{"formula": "B5 N4 Sb1", "sg": "I-4m2", "xc": "r²SCAN", "density of states within about 0.2 eV of the Fermi level [states/eV per atom]": 0.118}
{"formula": "Ba1 Li2 P1 Sb1", "sg": "I4mm", "xc": "GGA-PBEsol", "remark": "doubtful: the cell is unstable against strain in DFT", "bulk modulus [GPa]": 39}
{"formula": "Cu1 Ni1 Rh1 Sn1", "sg": "F-43m", "xc": "GGA-PBEsol", "energy of formation [eV/atom]": -0.23}
{"formula": "Ga2 N5 Sc1 Y2", "sg": "R3m", "case": "on the lattice of ScIn2Ga2N5", "xc": "HSE", "theoretical smallest direct gap [eV]": 2.844}